Simulation summary

SiC [P3m1], Sb substituting for Si (site 2 of 5), 1 in 20
functional: r²SCAN
remark: doubtful: it includes the strain energy of another functional's geometry
substitution energy E_sub: 5.0 eV

hexagonal BaAgBi [#194], potassium-on-barium substitution (K_Ba), 1 in every 8 substituted
functional: PBEsol
substitution energy E_sub: 1.6 eV

rhombohedral CoAg(11-20) surface [#166], 6.8 Å thick film
functional: PBE
avg. NN distance rNN: 2.505 Å
separation of the film's two opposite outermost atomic planes: 5.740 Å
shortest nearest-neighbor distance: 2.266 Å

Ti2MoCN2 [P-6m2]
functional: LDA
DOS near EF (about ±0.4 eV): 0.566 states/eV per atom

CuPt-ordered Ga0.5Al0.5As(11-20) surface, 12.1 Å thick film
functional: PBEsol
calculated bandgap energy: 0.9 eV

Ca2SeSO6 [Pmn21]
functional: MACE-MPA-0 (machine-learned potential)
transverse acoustic velocity vT in polycrystalline form: 2.893 km s⁻¹
θD^el: 393.8 K

Bi2Te2Se, two-dimensional (2D) nanosheet
functional: r2SCAN+D3(BJ)
remark: doubtful
conduction band minimum below the vacuum level: 4.9 eV

AlB2-type hafnium diboride(11-20) surface, 4.7 Å thick film
functional: r²SCAN
avg. NN distance rNN: 1.997 Å
separation of the film's two opposite outermost atomic planes: 3.242 Å
shortest nearest-neighbor distance: 1.728 Å

hexagonal ordered GaSe0.5S0.5 [#186], neutral selenium vacancy (V_Se), -1.5% biaxial strain in the (0001) plane, 32-atom supercell
functional: PBE+D3(BJ)
average outward breathing displacement of the defect's nearest neighbours: -0.232 Å
maximum host-atom displacement Δr_max: 0.244 Å

monoclinic ordered Na0.75Li0.25H2OCl [#12]
functional: SevenNet-0 (machine-learned potential)
transverse acoustic velocity vT in polycrystalline form: 2.439 km s⁻¹
θD^el: 338.0 K

ReO3-type aluminum fluoride, neutral hydrogen interstitial (H_i), calculated in a cell of 32 atoms
functional: LDA
remark: doubtful
calculated largest spacing between adjacent energy levels near the Fermi level: 3.035 eV
measured: undoped AlF3 (R-3c): band gap = 11.0 eV (approximate value)

Cd2Zn3S3Te2 [R3m]
functional: PBE
B0: 49 GPa